DFT results

| formula | system | functional | remark | reaction threshold energy from thermochemistry at 0 K [eV] |
|---|---|---|---|---|
| gas-phase electron–AsHBr₂ collision process yielding the AsBr₂⁺ fragment ion, a neutral H atom and 2 free electrons | - | CCSD(T)//ωB97X-D3(BJ) | not checked against measurements | 11.14 |
| formation of the loosely bound complex CHF₂CFCH₂F⁻ and a free F atom by DEA to CHF₂CF₂CH₂F in the gas phase | parent molecule: 1,1,2,2,3-pentafluoropropane | B2GP-PLYP-D3(BJ)//ωB97X-D3(BJ) | not checked against measurements | 2.22 |